DFT results

N on O's site in amorphous InGaZnO4 of low density (5.53 g/cm³) (at an O site originally bonded to Zn at 1.84 Å, Zn at 1.87 Å, In at 2.11 Å) was studied in HSE06 (relaxed in HSE06) (remark: a learned potential made the glass; not checked against measurements, and a related check on crystals missed; the RPA puts such levels lower in energy; one site in one model; may include the glass's own relaxation; the glass itself moved as HSE06 relaxed it), where its E_c − ε(+/-) equals 0.74 eV.